DFT results

We ran revPBE+D3(BJ) on Sr2BN2Br [R-3m] (-2% biaxial strain in the (0001) plane) and found that its CBM effective mass is 0.39 m_0.
When Mg2TiO4 [P4122] (-3% biaxial strain in the (001) plane) is calculated with r²SCAN, the CBM effective mass is 2.92 m_0.